Simulation summary

At the PBEsol+DMFT level, HfPd₉Sn₂ (P4/mmm, No. 123) shows a calculated band-gap energy of 0.0 eV.